When Pd substituting for Pt (site 2 of 4) in Hf2Pt9Zn (P4/mmm) (1-in-18 replacement) is calculated with HSE06, the density of states within about 0.4 eV of the Fermi energy is 0.409 states/eV per atom. We ran vdW-DF3-opt2 on the (1 1 0) surface of Pd5Cu4 (I4/mmm) (22.7 Å thick) and found that its density of states within about 0.2 eV of the Fermi energy is 0.823 states/eV per atom.